Simulation summary

| formula | functional | electron density of states mass [m_e] | effective density of conduction states at 300 K [per cm³] | distance to the next conduction band of its spin [eV] | hole mass [m_e] | hole density of states mass [m_e] | effective density of valence states at 300 K [per cm³] |
|---|---|---|---|---|---|---|---|
| pyrochlore Gd2Ge2O7 | r2SCAN | 0.33 | 4.8e+18 | 1.13 | 1.8 | 2.9 | 1.2e+20 |